Computed values

HSE06@PBE predicts that CdAs [Pbca] (remark: doubtful: the step to a band edge, which was taken from another method's bands, may not hold here) has a calculated smallest direct gap of 0.782 eV.